Computed values

According to PET-OMat-S (machine-learned potential), a tin atom occupying an iron lattice site (Sn_{Fe}) in orthorhombic FeAl6 (Cmcm) (site fraction 1/4) has a ΔE_sub of 3.74 eV.

According to HSE06, orthorhombic CdZnO2(110) surface (Cmc2_1) (9.1 Å thick) (remark: doubtful: the cells may differ in a second way, such as a distortion that only some of them made, so their differences needn't come from the stated change) has an EA of 4.54 eV.